Simulation summary

| Formula | Space group | Case | Functional | Shortest Ta–Ta distance [Å] |
|---|---|---|---|---|
| TaPd₁₁Sn₄ | Ama2 | far pair | r2SCAN | 5.005 |
| Zr₇TaAu₂C₄As₂ | Cm | far pair | r2SCAN | 5.741 |
| TaTi₇N₄ | C2/m | far pair | r2SCAN | 4.197 |